Simulation summary

* dissociation of adsorbed CH<sub>3</sub>C into adsorbed CH<sub>2</sub>C and H on Rh(100): r2SCAN+rVV10//rev-vdW-DF2 (remark: the same calculation in rev-vdW-DF2 missed its lab check) forward barrier E<sub>a</sub>,fwd, referenced to the adsorbed reactant 0.65 eV
* freestanding (100)-oriented HfO<sub>2</sub> thin film 6 cation layers thick, cut from the ferroelectric orthorhombic Pca2_1 phase, c-polar, 1×2 surface cell (51 Å²), clean faces, 1 Be_Hf + 1 V_O, in the middle of the film: one-shot HSE06 on r2SCAN+rVV10 orbitals and geometries (remark: not checked against measurements; the doped film is only metastable; includes a rearrangement of a face) solution energy per beryllium atom from wurtzite BeO, releasing monoclinic HfO<sub>2</sub> 2.010 eV per Be
* clean Pt(111), ordered monolayer of the phosphonic acid C11H25O4P (R-PO(OH)2 → RPO3H* + ½ H2, R = 11-hydroxyundecyl), 5 molecules per square nanometre, with 1 in the computational cell: r2SCAN+rVV10 on rev-vdW-DF2 geometries (remark: not checked against measurements; includes a rearrangement of the surface) grafting energy per molecule from the vapour onto the ungrafted surface (favourable when negative) -2.03 eV
* β-Si<sub>3</sub>N<sub>4</sub>(0001) (6.0 NH<sub>2</sub>/nm², 6.0 NH/nm²), Si atom (in a molecule with no bond to the surface; bonded to H and 3 N) of intact adsorbed SiH(NMe2)3, adsorbate coverage of 0.67 per nm²: PBEsol ΔSCF on r2SCAN+rVV10 geometries (remark: its lab check passed, but had no case like this) Si 2p3/2 core-level binding energy (CLBE, from the surface's pre-adsorption vacuum level, aligned to one measured peak) 105.63 eV, XPS chemical shift of Si 2p3/2 from the substrate component 1.08 eV
* CH<sub>2</sub>CHCH<sub>2</sub>* dissociation to CH<sub>2</sub>CHCH* + H* on the (100) face of Ni-terminated δ-Ni<sub>2</sub>Si, axes chosen so that b < a < c, carrying 11.5 Si per nm², supercell area of 1.05 nm²: optB88-vdW//rev-vdW-DF2 (remark: the same calculation in rev-vdW-DF2 missed its lab check on clean surfaces' barriers; the surface itself rearranges; the barrier may be too high, as the path starts above the reactants' lowest state) forward barrier E<sub>a</sub>,fwd, referenced to the adsorbed reactant 1.52 eV
* m-hafnium dioxide, pair made of a Sc-for-Hf substitution and a Sc-for-Hf substitution, net charge 0 e: r2SCAN meta-GGA (remark: such values missed their lab check, which had only other elements) initial-state Hf 4f core-level binding energy shift relative to the pristine crystal for an atom 3.4 Å from the defect center 0.20 eV, initial-state Hf 4f core-level binding energy shift relative to the pristine crystal for an atom 4.2 Å from the defect center 0.24 eV, initial-state Hf 4f core-level binding energy shift relative to the pristine crystal for an atom 4.4 Å from the defect center -0.04 eV, initial-state Hf 4f core-level binding energy shift relative to the pristine crystal for an atom 4.5 Å from the defect center -0.04 eV
* GaMe3 adsorbed on GaN(0001), with three F for every four top Ga atoms, coverage 0.95 per nm², intact: ωB97M-V//r2SCAN+rVV10 (remark: not checked against measurements; the slab has an unscreened polarization field; at best metastable, as a reacted form is lower in r2SCAN+rVV10; a bond of the surface opens) adsorption energy E<sub>ads</sub> (negative = exothermic) -1.93 eV
* cubic yttrium(III) oxide (space group Ia-3, No. 206), pair made of an Al-for-Y substitution and the O vacancy, charge -2, on the Y site with 6 O at 2.25 to 2.33 Å, atom: Al with 2 O at 1.83 Å, part of the defect: HSE06 ΔSCF on r2SCAN geometries (remark: such values missed their lab check, which had only other elements) Al 2p XPS chemical shift vs. Al on the Y site (q = 0) -2.52 eV